Computed values

| crystal | symmetry | system | theory | result |
|---|---|---|---|---|
| FeSnSe2 | P-3m1 | - | GGA-PBE | largest local moment 2.71 μB; magnetic polarization J 0.00 T; E(lowest non-FM order) − E(FM) -192 meV per magnetic atom |
| LiGaSe2 (lithium gallium selenide) | I-42d | - | a fit to the RPA's screening (on r²SCAN's bands) | range-separation parameter of the model dielectric function 1.16 Å⁻¹ |
| Mg2ZrTiO6 | R3 | - | r²SCANh | calculated lowest direct bandgap 5.28 eV; ρ 4.36 g/cm3; ΔE vs. competing phases 41 meV atom⁻¹ |
| ZnRh2Se4 | Fd-3m | - | r²SCAN | V/N 20 Å³/atom |
| K2Au3 | Immm | - | r²SCAN | ρ 8.22 g/cm3; ΔE vs. competing phases -35 meV atom⁻¹; cohesion energy 2.76 eV/atom; density of states at the Fermi energy 0.21 per eV per atom |
| Mg2PbP2 | P-3m1 | temperature: 300 | Boltzmann equation in PET-MAD (on a structure that the potential relaxed and DFT didn't) | phonon mean free path at which the normalized cumulative κL reaches 0.5 (BTE with an MLFF, T = 300 K) 1.9 nm |
| RbIO3 (rubidium iodate) | R3m | - | derived from diffusion Monte Carlo on cohesion (with LDA's fixed nodes, against r²SCAN+rVV10) | downward DMC correction to the cohesive energy 0.24 eV/atom |
| Li4FeO5 | P-1 | - | r²SCAN+U | heat of formation -1.7 eV/atom |
| Ti2Xe3F14 | P-1 | - | r²SCAN+D4 | ρ 3.37 g/cm3 |
| Rb5S2Cl | Pnma | - | HSE06 | calculated lowest direct bandgap 2.47 eV |
| Mn2RuGe | P4/mmm | - | r²SCAN | ρ 8.55 g/cm3; cohesion energy 4.38 eV/atom; density of states at the Fermi energy 0.681 per eV per atom |
| CsLiH2 | P4/nmm | - | GGA-PBE | net magnetic moment μ 0.0 Bohr magnetons per atom |